First-principles data

MN15-L run on Y3RhAl3Sn2 [P31m] finished: density of states within about 0.4 eV of the Fermi level = 0.322 states/eV per atom